Simulation summary

Compound	Symmetry	System	Theory	Remark	Result
4H-silicon carbide	-	(Si_C–F_i) defect complex, C(h) site, total magnetization 0 μ_B (q = +1) and 1 μ_B (q = 0), metastable structure at q = +1	DFT-HSE06	one charge is never the lowest (negative U); one vibration describes it poorly; such values missed their lab check	Huang–Rhys factor in charge state +1, starting from the geometry of charge state 0 52; energy of the effective phonon mode at charge +1, 1D configuration coordinate for the +1/0 transition 28 meV; energy of the effective phonon mode at charge 0, 1D configuration coordinate for the +1/0 transition 42 meV
quartz (silica)	P3_221	(Ge_Si–V_O) defect complex, spin state with total moment 1 μB for defect charge +1 and 0 μB for defect charge 0, metastable form of the defect at charge +1	DFT-HSE06	one charge is never the lowest (negative U)	total mass-weighted distortion ΔQ (+1/0) 3.66 amu^½ Å; ΔR_max between charge states +1 and 0 0.41 Å